[rev-vdW-DF2//r2SCAN+rVV10] α-cristobalite SiO2(101) with a surface F concentration of 4.9 × 10¹⁴ atoms/cm², etch step (*O)3SiF + HF(g) + HF(g) → (*O)2SiF2 + *OH + HF(g) (HF breaking the Si-O back bond, with a second HF as the proton's relay), 1.63 nm² cell (remark: not checked against measurements; a better way to the gas may need less): desorption energy of the gaseous product = 0.31 eV
[RPBE//r2SCAN+rVV10] H-Si(111) surface with each top Si atom singly terminated, etch step (*Si)3Si• + ClF3(g) → (*Si)3SiF + ClF2(g) (the dangling bond taking F from ClF3), 1.15 nm² cell (remark: not checked against measurements; includes a rearrangement after desorption; other bonds change too): desorption energy of the gaseous product = -0.81 eV